When a two-dimensional crystal of CuSnO2 in P4mm (layer number N = 1) is calculated with DFT-LDA (remark: doubtful), the WF is 5.22 eV. When Si substituting for Ga (site 6 of 6) in Ga6AsSb5 in Cm (1 in 18) is calculated with r2SCAN meta-GGA (remark: doubtful), the ΔE_sub is 1.33 eV. We ran DFT (PBEsol) on HfZrNbN3 in Fmm2 and found that its electronic density of states near the Fermi level (within about 0.4 eV) is 0.380 states/eV per atom. When the (100) surface of CaBe2Ge2 in P4/nmm (8.1 Å film) is calculated with r2SCAN meta-GGA (remark: doubtful), the electronic density of states near the Fermi level (within about 0.2 eV) is 0.241 states/eV per atom. When HfZr2N3 in I4/mmm is calculated with DFT (PBEsol), the V/N is 11.7 A^3/atom. When the (11-20) surface of Sn2CGe in R3m (5.8 Å film) is calculated with DFT-LDA, the surface energy is 0.49 J/m². When the (100) facet of RuIr2Si6 in I4/mmm (thickness t = 5.9 Å) is calculated with DFT (PBEsol), the WF is 4.81 eV. When the neutral cadmium self-interstitial in defect chalcopyrite CdAl2Se4 (35 atoms per supercell, pure elements as reference) is calculated with PET-OMat-S (machine-learned potential), the E_form is 1.81 eV.